1. Ti4AuInC2 (space group P-6m2), (11-20) surface, 4.6 Å film: HSE06 (remark: doubtful: it includes the strain energy of another functional's geometry) surface energy 2.24 J m-2
2. (101̄0) Ni₃Co₃W₂ surface (space group #155), 7.7 Å thick film: PBEsol surface energy 2.99 J m-2
3. Pb4SnTe5 (space group Immm), (100) surface, 6.8 Å film: r2SCAN surface energy 0.45 J m-2
4. (100) Al₄NiLa₂Ge₂ surface (space group #139), 6.3 Å thick film: HISS+SOC (remark: doubtful: it includes the strain energy of another functional's geometry) surface energy 1.14 J m-2
5. (112̄0) Al₂SrAs₂ surface (space group #194), 8.0 Å thick film: HSE06 (remark: doubtful: it includes the strain energy of another functional's geometry) surface energy 0.77 J m-2
6. (100) Rh₂LaB₂N surface (space group #139), 5.8 Å thick film: PET-OMat-S (machine-learned potential) surface energy 1.65 J m-2
7. (100) Ga₂InAuLa surface (space group #44), 4.3 Å thick film: PBEsol surface energy 0.99 J m-2
8. (110) RhMo surface (space group #123), 9.6 Å thick film: PBEsol surface energy 3.26 J m-2
9. (100) GaCu₂Ni₃ surface (space group #65), 11.0 Å thick film: MACE-MPA-0 (machine-learned potential) surface energy 1.74 J m-2
10. RuAl2 (space group Fddd), (100) surface, 3.5 Å film: r2SCAN surface energy 2.36 J m-2
11. (010) HgCd₂SeTe₂ surface (space group #36), 3.9 Å thick film: PBEsol+D3 (remark: doubtful: it includes the strain energy of another functional's geometry) surface energy 0.37 J m-2
12. In4HgTe3 (space group P2/c), (010) surface, 8.7 Å film: PET-OMAD-S (machine-learned potential) surface energy 0.32 J m-2
13. (112̄0) PdEuP surface (space group #194), 6.2 Å thick film: r2SCAN surface energy 1.32 J m-2
14. (110) Pd₃Hf₅ surface (space group #123), 4.6 Å thick film: r2SCAN surface energy 1.84 J m-2
15. ZrCd (space group P4/nmm), (110) surface, 4.3 Å film: PBEsol surface energy 1.37 J m-2
16. (101̄0) Ni₅Ir surface (space group #189), 11.3 Å thick film: HSE06 (remark: doubtful: it includes the strain energy of another functional's geometry) surface energy 1.48 J m-2
17. (110) CoB surface (space group #62), 5.2 Å thick film: r2SCAN (remark: doubtful: it includes the strain energy of another functional's geometry) surface energy 2.94 J m-2
18. YAuO2 (space group P63/mmc), (10-10) surface, 9.2 Å film: PBEsol surface energy 0.75 J m-2
19. (110) Mn₃Nb₂Ta surface (space group #123), 4.3 Å thick film: AM05 (remark: doubtful: it includes the strain energy of another functional's geometry) surface energy 3.06 J m-2
20. (010) MoTa surface (space group #12), 9.0 Å thick film: HSE06 (remark: doubtful: it includes the strain energy of another functional's geometry) surface energy 3.01 J m-2
21. TiPt2Cu (space group I4/mmm), (100) surface, 7.8 Å film: r2SCAN surface energy 2.50 J m-2
22. (010) Al₆Fe₅Mn surface (space group #65), 6.1 Å thick film: SevenNet-0 (machine-learned potential) surface energy 1.69 J m-2
23. La5RuSn2 (space group Pbam), (010) surface, 6.2 Å film: HSE12s (remark: doubtful: it includes the strain energy of another functional's geometry) surface energy 0.85 J m-2
24. (100) ordered Mg₀.₅Zn₀.₅O surface (space group #115), 4.9 Å thick film: HISS (remark: doubtful: it includes the strain energy of another functional's geometry) surface energy 1.33 J m-2
25. (100) CdK₂Cl₄ surface (space group #12), 11.5 Å thick film: r2SCAN surface energy 0.22 J m-2
26. (110) AuRbC₂ surface (space group #123), 9.5 Å thick film: PET-OMat-S (machine-learned potential) surface energy 0.10 J m-2
27. (100) Pd₅Se surface (space group #12), 15.4 Å thick film: MACE-MPA-0 (machine-learned potential) surface energy 1.17 J m-2
28. (110) PtRh₂V₃ surface (space group #123), 3.8 Å thick film: r2SCAN surface energy 2.68 J m-2
29. Rh3In (space group Pmmn), (100) surface, 6.8 Å film: r2SCAN surface energy 1.54 J m-2
30. (010) ZrCa₂O₄ surface (space group #55), 19.6 Å thick film: rigid-ion Morse (force field) surface energy 1.44 J m-2
31. (112̄0) ordered Cd₀.₈Zn₀.₂S surface (space group #160), 8.1 Å thick film: r2SCAN+D4+SOC (remark: doubtful: it includes the strain energy of another functional's geometry) surface energy 0.52 J m-2
32. (010) CoTiP surface (space group #62), 5.3 Å thick film: r2SCAN+rVV10 surface energy 3.06 J m-2